First-principles data

crystal, symmetry, case, functional, remark, smallest-magnitude principal value of the ¹⁷⁷Hf hyperfine tensor [MHz], hafnium-177 hyperfine interaction tensor eigenvalue with the middle absolute value [MHz], ¹⁷⁷Hf HFC principal value Aii (greatest in magnitude) [MHz]
monoclinic HfO₂, No. 14, "W_Hf-S_O, charge 0, spin 1, on the O site with 3 Hf at a mean 2.08 Å, about C1 symmetry, nucleus: Hf with 7 O at 2.04 to 2.23 Å, 3.49 Å from the atom with the most spin", hybrid DFT (HSE06), hardly checked against measurements for such a metal; the isotropic part lacks core polarization, 5.01, 5.50, 6.06
hafnon (HfO₄Si), -, "V_Si-Ti_Hf, charge -1, spin 1/2, about C2v symmetry, nucleus: Hf with 8 O at 2.12 to 2.18 Å, 2.14 Å from the atom with the most spin", hybrid DFT (HSE06), the isotropic part lacks core polarization, -8.31, -9.26, -9.83
ordered Hf₀.₅Zr₀.₅O₂, No. 7, "Sc_Hf-F_O, polar orthorhombic phase, Hf and Zr in alternate (001) planes, charge +1, spin 1/2, on the O site with 2 Hf and 1 Zr at a mean 2.11 Å, about C1 symmetry, nucleus: Hf with 7 O at 2.02 to 2.26 Å, 3.18 Å from the atom with the most spin", hybrid DFT (HSE06), "a lower, rearranged state exists; the isotropic part lacks core polarization", -1.53, -2.12, -2.16